Simulation summary

crystal & symmetry & functional & magnetization M [μB/atom] \\
\hline
rhombohedral Ca₃NiPd₂Pt₆ & R3̄m, rhombohedral & r2SCAN & 0.00 \\
monoclinic Ti₈NiBi₂ & C2/m, monoclinic & r2SCAN & 0.00 \\
monoclinic KFeAsF₆ & C2, monoclinic & r²SCAN+U & 0.44 \\
tetragonal V₄Mn₅Al & P4/mmm, tetragonal & r2SCAN & 0.46 \\
orthorhombic Ce₂Br₅F₂ & Cmmm, orthorhombic & r²SCAN+U & 0.11 \\
Li6FeV3(PO4)6 & P1 & r²SCAN+U & 0.03 \\
triclinic C₁₀H₁₀Cl₄CuN₂S & P1̄, triclinic & r²SCAN+rVV10 & 0.00 \\
monoclinic Cs₂Ac₂NpS₆ & C2/m, monoclinic & r²SCAN+rVV10 & 0.27 \\